bond scission in adsorbed SiICH2CHCH2 yielding SiCH2CHCH2* + I* on the Ni/Si termination of NiSi(010) (Miller indices for b < a < c) by rev-vdW-DF2 → Si-I distance in the transition state (breaking bond) 3.48 Å, magnitude of the transition state's imaginary frequency (rigid slab) 13 cm-1, net Bader charge on the adsorbate in the transition state -1.30 e, zero-point correction to the forward barrier -0.01 eV
*SiI2 → *SiI + *I on the Si/Ti-terminated Ti5Si3(0001) facet by rev-vdW-DF2 (remark: the program warned about an electronic state; further bonds break past the saddle) → Si-I distance in the transition state (breaking bond) 3.34 Å, magnitude of the transition state's imaginary frequency (rigid slab) 45 cm-1, net Bader charge on the adsorbate in the transition state -0.86 e, zero-point correction to the forward barrier -0.01 eV
cleavage of SiH2I2* into SiH2I* + I* on a tetragonal MoSi2(112) slab terminated by Si and pre-covered by 1.8 C6H6 per nm², lateral cell area: 1.65 nm² by rev-vdW-DF2 → Si-I distance in the transition state (breaking bond) 2.60 Å, magnitude of the transition state's imaginary frequency (rigid slab) 101 cm-1, net Bader charge on the adsorbate in the transition state -0.11 e, zero-point correction to the forward barrier -0.02 eV